{"formula": "O_i in a-In-Zn-O (In:Zn = 1:3)", "case": "at a site where it rests at charge 0 as a peroxide ion, with O bonded to Zn at 2.06 Å, Zn at 2.06 Å, In at 2.40 Å, and O bonded to Zn at 1.96 Å, Zn at 2.16 Å, Zn at 2.24 Å, Fermi level at the conduction band minimum, against ½O2", "xc": "HSE06 (relaxed in HSE06)", "remark": "a learned potential made the glass; not checked against measurements, and a related check on crystals missed; one site in one model", "defect formation energy E^f[X^q] for q = 0 [eV]": 0.75}